compound  space group  case  method  remark  result
ordered In0.375Ga0.5Al0.125N  R3m  indium-site lead (Pb(In)) (site 2 of 3), 1 in 9  hybrid DFT (HSE06)  -  computed HOMO-LUMO energy gap ΔE_HL 0.000 eV
SnGe2Se2Te  P3m1  germanium-site antimony (Sb(Ge)) (site 2 of 4), 1 in 12  DFT-PBEsol  -  computed HOMO-LUMO energy gap ΔE_HL 0.000 eV
AlAs  -  aluminum-site tin (Sn(Al)), 1 in 27  hybrid DFT (HSE06)  -  computed HOMO-LUMO energy gap ΔE_HL 0.000 eV
Rb2NaMnF6  I4/mmm  -  hybrid DFT (HSE06)  -  computed HOMO-LUMO energy gap ΔE_HL 3.561 eV; largest local spin magnetic moment μ_spin 3.475 μ_B
ordered Ge0.3125Si0.6875  Cm  neutral missing silicon atom (v(Si)) (site 7 of 11), 32-atom cell  hybrid DFT (HSE06)  -  computed HOMO-LUMO energy gap ΔE_HL 0.000 eV
Ga7AsSb6  Imm2  antimony-site tin (Sn(Sb)) (site 3 of 3), 1 in 12  DFT (r2SCAN)  -  computed HOMO-LUMO energy gap ΔE_HL 0.000 eV
ordered GeS0.25Se0.5Te0.25  Pm  germanium-site gallium (Ga(Ge)) (next to 2 Se and 1 Te), 25% Ga  DFT (LDA)  -  computed HOMO-LUMO energy gap ΔE_HL 0.000 eV
Ba2UZnO6  Fm-3m  Os substituting for U, 1 in 4  TPSSh  -  computed HOMO-LUMO energy gap ΔE_HL 0.000 eV; total spin moment m_s of the cell 2 μ_B; largest local spin magnetic moment μ_spin 1.345 μ_B
HfPt4S2Se8  -  selenium-site antimony (Sb(Se)) (site 6 of 8) in a sheet, 1 in 16  hybrid DFT (HSE06)  -  computed HOMO-LUMO energy gap ΔE_HL 0.000 eV
In6N2P3As  P3m1  nitrogen-site sulfur (S(N)) (site 2 of 2), 1 in 8  hybrid DFT (HSE06)  -  computed HOMO-LUMO energy gap ΔE_HL 0.000 eV
orthorhombic BaSi2  Pnma  silicon-site vanadium (site 2 of 3), 1 in 16  DFT-PBEsol  -  computed HOMO-LUMO energy gap ΔE_HL 0.000 eV
Co3C2Se2O10  C2/m  -  DFT-PBEsol  doubtful: the moment doesn't fit the electron count, so bands are partly filled on this k-mesh  computed HOMO-LUMO energy gap ΔE_HL 0.000 eV
In2GaAs2Sb  Pmm2  gallium-site tin (Sn(Ga)) (next to 4 As), 1 in 4  hybrid DFT (HSE06)  -  computed HOMO-LUMO energy gap ΔE_HL 0.000 eV
ordered Cd0.5Zn0.5S0.75Te0.25  P3m1  -  hybrid DFT (HSE06)  -  computed HOMO-LUMO energy gap ΔE_HL 0.439 eV
ordered Mg0.5Cd0.5Se  P-4m2  selenium-site arsenic (As(Se)), 1 in 16  DD-RSH-CAM  -  computed HOMO-LUMO energy gap ΔE_HL 1.469 eV; total spin moment m_s of the cell 1 μ_B; largest local spin magnetic moment μ_spin 0.306 μ_B
In5Ga2P5As2  Cm  Zn substituting for In (site 1 of 5), 1 in 15  hybrid DFT (HSE06)  -  computed HOMO-LUMO energy gap ΔE_HL 0.000 eV
Al2BAs3  I-4m2  neutral antisite arsenic on the boron sublattice (As(B)), 30-atom cell  hybrid DFT (HSE06)  -  computed HOMO-LUMO energy gap ΔE_HL 0.401 eV
Ru3Sn7  Im-3m  -  hybrid DFT (HSE06)  -  computed HOMO-LUMO energy gap ΔE_HL 0.000 eV
triclinic CuWO4  P-1  copper-site bismuth (Bi(Cu)), 1 in 4  PBE0  not the ground state  computed HOMO-LUMO energy gap ΔE_HL 1.706 eV; total spin moment m_s of the cell 2 μ_B; largest local spin magnetic moment μ_spin 0.786 μ_B
Ca4TiN4  P-1  titanium-site tantalum (Ta(Ti)), 1 in 4  DFT-PBEsol  -  computed HOMO-LUMO energy gap ΔE_HL 0.000 eV
Si3Ge2Sn  Pmm2  tin-site bismuth (Bi(Sn)) (site 1 of 2), 1 in 4  vdW-DF2  -  computed HOMO-LUMO energy gap ΔE_HL 0.000 eV
ordered Sn0.1Ge0.3Si0.6  Imm2  neutral interstitial oxygen (O(i)), 30-atom cell  AM05  -  computed HOMO-LUMO energy gap ΔE_HL 0.129 eV
stannite Cu2ZnGeSe4  I-42m  -  SOGGA11-X  -  computed HOMO-LUMO energy gap ΔE_HL 2.641 eV
RhFeNi2O6  R3  neutral missing nickel atom (v(Ni)) (site 1 of 2), 40-atom cell  WC  doubtful: the moment doesn't fit the electron count, so bands are partly filled on this k-mesh  computed HOMO-LUMO energy gap ΔE_HL 0.000 eV
ilmenite ZnSnO3  -  tin-site silver (Ag(Sn)), 1 in 8  hybrid DFT (HSE06)  -  computed HOMO-LUMO energy gap ΔE_HL 0.000 eV; total spin moment m_s of the cell 1 μ_B; largest local spin magnetic moment μ_spin 0.441 μ_B
Cd2Hg4ZnTe7  Cm  tellurium-site antimony (Sb(Te)) (site 4 of 7), 1 in 21  SG4  -  computed HOMO-LUMO energy gap ΔE_HL 0.000 eV
Cd2Hg5Te7  I-4m2  Tl substituting for Hg (site 1 of 3), 1 in 10  hybrid DFT (HSE06)  -  computed HOMO-LUMO energy gap ΔE_HL 0.000 eV
GaSb  -  gallium-site arsenic (As(Ga)), 1 in 16  PBEsol+D3(BJ)  -  computed HOMO-LUMO energy gap ΔE_HL 0.000 eV
AsTe  P-3m1  arsenic-site sulfur (S(As)) (site 1 of 3), 1 in 24  rev-vdW-DF2  -  computed HOMO-LUMO energy gap ΔE_HL 0.000 eV
Hg2B23P10As10Sb5  P1  middle pair  hybrid DFT (HSE06)  -  computed HOMO-LUMO energy gap ΔE_HL 0.096 eV
InGa3Sb4  P3m1  neutral Sb vacancy (site 4 of 4), 32-atom cell  MS-PBEl  -  computed HOMO-LUMO energy gap ΔE_HL 0.000 eV
stannite-type Cu2HgSiTe4  -  mercury-site titanium (Ti(Hg)), 1 in 4  r2SCAN0  -  computed HOMO-LUMO energy gap ΔE_HL 1.698 eV; total spin moment m_s of the cell 2 μ_B; largest local spin magnetic moment μ_spin 1.740 μ_B